Computed values

Compound & System & Functional & Remark & Result \\
\hline
reaction AlH2(Me-amd)* → AlH(Me-amd)* + H* on Al/Ru-terminated RuAl(110) & Me-amd: N,N'-dimethylacetamidinate & harmonic transition-state theory on optB88-vdW//rev-vdW-DF2 & the same calculation in rev-vdW-DF2 missed its lab check on barriers & log10 kf(200 °C) in s⁻¹ 12.0; log10 kf(300 °C) in s⁻¹ 12.2; log10 kf(400 °C) in s⁻¹ 12.4; common logarithm of the reaction probability per molecule striking the surface from the gas at 300 °C 0.0 \\
wet H3PO4 etch of the Si-O bond in Si(OH)3-OSi(CH3)3, a cluster representing a silylated oxide or low-k film & extra explicit waters: 3, etchant: 1 M, mechanism: associative & ωB97M-V/C-PCM//B3LYP-D4 & this method missed its lab check & activation free energy at 25 °C (largest rise from the reactants or any earlier minimum) 80.9 kJ mol⁻¹; base-10 logarithm of the per-bond Eyring rate in s⁻¹ at 25 °C and an etchant concentration of 1 mol L⁻¹ -1.4 \\